As measured, As2S5 (amorphous) has a longitudinal speed of sound of 2.22 km/s. At the r²SCAN+rVV10 level, arsenic pentasulfide (As2S5) in No. 43 shows a B/G of 1.57, a longitudinal wave velocity of 2.76 km s⁻¹, a transverse wave speed cT of 1.62 km s⁻¹, an average sound speed v_avg of 1.80 km s⁻¹, a Debye temperature TD of 177 K and a theoretical minimum κL of 0.37 W m⁻¹ K⁻¹.
According to r²SCAN+rVV10, RbY2InSe4 in No. 187 has a B/G of 1.73, a longitudinal wave velocity of 3.88 km s⁻¹, a transverse wave speed cT of 2.21 km s⁻¹, an average sound speed v_avg of 2.46 km s⁻¹, a Debye temperature TD of 238 K and a theoretical minimum κL of 0.49 W m⁻¹ K⁻¹.
At the r²SCAN+U level, NiScF5 in No. 15 shows a B/G of 2.47, a longitudinal wave velocity of 6.74 km s⁻¹, a transverse wave speed cT of 3.46 km s⁻¹, an average sound speed v_avg of 3.87 km s⁻¹, a Debye temperature TD of 493 K and a theoretical minimum κL of 1.4 W m⁻¹ K⁻¹.
According to DFT (r2SCAN), TiV2Al4 in No. 139 (remark: metallic, and in good metals electrons carry most of the heat) has a B/G of 1.40, a longitudinal wave velocity of 8.13 km s⁻¹, a transverse wave speed cT of 4.92 km s⁻¹, an average sound speed v_avg of 5.44 km s⁻¹, a Debye temperature TD of 654 K and a theoretical minimum κL of 1.6 W m⁻¹ K⁻¹.
At the DFT (r2SCAN) level, Sc4TaCo5 in P4/mmm (remark: metallic, and in good metals electrons carry most of the heat) shows a B/G of 1.65, a longitudinal wave velocity of 5.47 km s⁻¹, a transverse wave speed cT of 3.17 km s⁻¹, an average sound speed v_avg of 3.52 km s⁻¹, a Debye temperature TD of 421 K and a theoretical minimum κL of 1.1 W m⁻¹ K⁻¹.
At the DFT (r2SCAN) level, La2GeSi in No. 38 shows a B/G of 1.63, a longitudinal wave velocity of 4.49 km s⁻¹, a transverse wave speed cT of 2.61 km s⁻¹, an average sound speed v_avg of 2.89 km s⁻¹, a Debye temperature TD of 289 K and a theoretical minimum κL of 0.61 W m⁻¹ K⁻¹.
According to DFT (r2SCAN), Cu2ZnSiTe2S2 in No. 42 has a B/G of 2.17, a longitudinal wave velocity of 4.60 km s⁻¹, a transverse wave speed cT of 2.45 km s⁻¹, an average sound speed v_avg of 2.74 km s⁻¹, a Debye temperature TD of 291 K and a theoretical minimum κL of 0.67 W m⁻¹ K⁻¹.
According to DFT (r2SCAN), Mn2Co4AlGe in R-3m (remark: metallic, and in good metals electrons carry most of the heat) has a B/G of 1.76, a longitudinal wave velocity of 6.65 km s⁻¹, a transverse wave speed cT of 3.78 km s⁻¹, an average sound speed v_avg of 4.20 km s⁻¹, a Debye temperature TD of 556 K and a theoretical minimum κL of 1.6 W m⁻¹ K⁻¹.
At the DFT (r2SCAN) level, La3SbO7 in No. 63 shows a B/G of 2.04, a longitudinal wave velocity of 6.14 km s⁻¹, a transverse wave speed cT of 3.34 km s⁻¹, an average sound speed v_avg of 3.73 km s⁻¹, a Debye temperature TD of 447 K and a theoretical minimum κL of 1.2 W m⁻¹ K⁻¹.
According to DFT (r2SCAN), YAsO in No. 44 (remark: metallic, and in good metals electrons carry most of the heat) has a B/G of 2.59, a longitudinal wave velocity of 5.19 km s⁻¹, a transverse wave speed cT of 2.62 km s⁻¹, an average sound speed v_avg of 2.94 km s⁻¹, a Debye temperature TD of 331 K and a theoretical minimum κL of 0.83 W m⁻¹ K⁻¹.
At the DFT (r2SCAN) level, Ba3Pd4Ga4 in No. 217 (remark: metallic, and in good metals electrons carry most of the heat) shows a B/G of 2.89, a longitudinal wave velocity of 3.70 km s⁻¹, a transverse wave speed cT of 1.80 km s⁻¹, an average sound speed v_avg of 2.02 km s⁻¹, a Debye temperature TD of 210 K and a theoretical minimum κL of 0.49 W m⁻¹ K⁻¹.
At the r²SCAN+rVV10 level, La3SbSe2 in No. 164 (remark: metallic, and in good metals electrons carry most of the heat) shows a B/G of 1.89, a longitudinal wave velocity of 4.28 km s⁻¹, a transverse wave speed cT of 2.39 km s⁻¹, an average sound speed v_avg of 2.66 km s⁻¹, a Debye temperature TD of 254 K and a theoretical minimum κL of 0.52 W m⁻¹ K⁻¹.
At the DFT (r2SCAN) level, Mo3Co2N in P4132 (remark: metallic, and in good metals electrons carry most of the heat) shows a B/G of 2.88, a longitudinal wave velocity of 6.55 km s⁻¹, a transverse wave speed cT of 3.19 km s⁻¹, an average sound speed v_avg of 3.58 km s⁻¹, a Debye temperature TD of 464 K and a theoretical minimum κL of 1.4 W m⁻¹ K⁻¹.
According to DFT (r2SCAN), Rh4Zn3Si in No. 166 (remark: metallic, and in good metals electrons carry most of the heat) has a B/G of 2.29, a longitudinal wave velocity of 5.76 km s⁻¹, a transverse wave speed cT of 3.02 km s⁻¹, an average sound speed v_avg of 3.38 km s⁻¹, a Debye temperature TD of 428 K and a theoretical minimum κL of 1.2 W m⁻¹ K⁻¹.
According to DFT (r2SCAN), Sr2Zn5Si3 in P4mm (remark: metallic, and in good metals electrons carry most of the heat) has a B/G of 1.39, a longitudinal wave velocity of 5.17 km s⁻¹, a transverse wave speed cT of 3.13 km s⁻¹, an average sound speed v_avg of 3.46 km s⁻¹, a Debye temperature TD of 386 K and a theoretical minimum κL of 0.89 W m⁻¹ K⁻¹.
At the DFT (r2SCAN) level, Gd3ZnO in No. 221 (remark: metallic, and in good metals electrons carry most of the heat) shows a B/G of 1.66, a longitudinal wave velocity of 4.13 km s⁻¹, a transverse wave speed cT of 2.39 km s⁻¹, an average sound speed v_avg of 2.65 km s⁻¹, a Debye temperature TD of 282 K and a theoretical minimum κL of 0.63 W m⁻¹ K⁻¹.